DFT results

crystal	theory	remark	thermodynamic threshold energy at 0 K [eV]
gas-phase dissociative electron attachment e⁻ + Te(NH2)(NEtMe) → Te(NH2) + NEtMe⁻	B2GP-PLYP-D3(BJ)//ωB97X-D3(BJ)	not checked against measurements	1.28
dissociative electron capture by gaseous RuCl(CO)4 to give Ru(CO)4⁻ and atomic chlorine	ωB97M-V//ωB97X-D3(BJ)	not checked against measurements; far from the other functionals	1.25
gas-phase dissociative ionization e⁻ + AlMe3(SMe2) → AlMe3 + Me2S⁺ + 2 e⁻	B2GP-PLYP-D3(BJ)//ωB97X-D3(BJ)	not checked against measurements	9.27
the gas-phase dissociative electron attachment e⁻ + InHF → InF⁻ + H	B2GP-PLYP-D3(BJ)//ωB97X-D3(BJ)	not checked against measurements	0.39